First-principles data

1. CrMn3Pt12 (P4/mmm): r²SCAN states at Fermi level with spin-orbit coupling 0.83 per eV per atom, cohesive energy with spin-orbit coupling 5.13 eV/atom
2. AgRhSe2 (C2/m): HSE06 calculated least direct gap 1.03 eV, calculated band gap with spin-orbit coupling 0.73 eV